Crystal  System  Method  Remark  Result
initially clean Al(111) with 4.8 F atoms added per nm²  recoil ejection of AlF from the surface, AlF with 3 Al-F bonds to the surface given 9.877 eV of translational energy straight out along the normal, its Al starting 1.63 Å under the highest atom, single run in a 0.83 nm² cell at 0 K  r2SCAN molecular dynamics  -  potential energy change at 8.36 fs 1.79 eV; potential energy change at 19.22 fs 4.75 eV; potential energy change at 31.78 fs 6.76 eV; potential energy change at 54.12 fs 5.09 eV; potential energy change at 79.72 fs 6.01 eV
rearranged amorphous Al₂O₃ with F  one impact of a neutral 35 eV Ar atom, impinging along the normal, aimed 0.1 Å from the highest Al, with the line 0.84 Å from an F atom 1.3 Å over the top and 0.10 Å from an Al atom in the top level, surface at 0 K, depths below the host's highest atom (above it negative)  r2SCAN molecular dynamics  one trajectory, not a mean; a learned potential made the glass  potential energy change at 182.6 fs 16.77 eV; potential energy change at 266.6 fs 12.79 eV